Computed values

CCHCCHCHCHCO* dissociation into CHCHCHCCHC* and CO* on Rh(111) by RPBE//rev-vdW-DF2 (remark: not checked against measurements) → energy change of the surface reaction, each species adsorbed on its own -0.60 eV
the reaction Ni(dmap)* + H* → Ni* + Hdmap* on Ni(111), Hdmap: 1-dimethylamino-2-propanol, dmap: 1-dimethylamino-2-propoxide by rev-vdW-DF2 (remark: this method puts whole depositions too far uphill) → energy change of the surface reaction, each species adsorbed on its own 1.15 eV
rock salt Al0.67Sc0.33N with Ca on 2.08% of the cation sites and Hf on 2.08% of the cation sites, stress-free, one quasi-random Al30Sc16HfCaN48 cell by r2SCAN+rVV10 → effective coordination number of Al 5.8, average bond length of Al 2.078 Å, effective coordination number of Sc 5.9, average bond length of Sc 2.170 Å, effective coordination number of Ca 5.9, average bond length of Ca 2.245 Å
Si(111) slab with H surface coverage of 2.6 atoms per square nanometre, built from the bare (2×2) surface with adatoms and rest atoms, 1.53 nm² surface cell by r2SCAN+rVV10 (remark: a rebuilt layer, which a real surface needn't reach; from a provisional projection) → initial-state average ICOHP of the back bonds to Si left unbroken, for surface Si that gains 1 added H neighbors -5.09 eV, mean ICOHP of the intact Si–Si back bonds after modification, for surface Si bonded to 1 added H -5.36 eV
isolated system of one neutral rubidium atom and one neutral cadmium atom, lowest-energy electronic solution found, vs. two non-interacting atoms by scalar-relativistic PBE0 (remark: not checked against measurements) → pair interaction energy at an interatomic distance of 3.5 Å -0.024 eV
an O vacancy with added N near the interface of amorphous HfO2 on amorphous InGaZn4O7, 0.2 Å into the amorphous HfO2 from interface 1 by HSE06 (remark: one site in one model) → M_tot (spin) for charge state -1 0.00 μ_B, nearest-neighbor distance of the N atom, to Zn, charge state -1 1.955 Å, q_IAO(N), charge state -1 -1.14 e
monoclinic Ga2O3, Cu_i, q = +1 by PBEsol → Cu self-force constant along the softest principal axis 2.0 eV/Å², on-site force constant of Cu along the intermediate principal axis 6.0 eV/Å², Cu self-force constant along the stiffest principal axis 36.0 eV/Å²
amorphous In-Zn oxide (In:Zn = 2:1), O vacancy holding one H (charge -1; with two electrons trapped on metals) by r²SCAN (remark: not checked against measurements; a learned potential made the glass; without the cell's charged background, about 0.2 eV higher per unit of positive charge; with the core hole its sign may differ; most sites may ionize in a larger cell; some sites aren't minima in HSE06; most sites include a lasting rearrangement of the glass; most sites are probably less stable than at charge +1) → initial-state O 1s BE shift (avg. over O within 4 Å of the defect vs. same atoms without it, avg. of 4 sites) 0.05 eV, initial-state O 1s BE shift (avg. over O within 4 Å of the defect vs. same atoms without it, min. of 4 sites) 0.01 eV, initial-state O 1s BE shift (avg. over O within 4 Å of the defect vs. same atoms without it, max. of 4 sites) 0.08 eV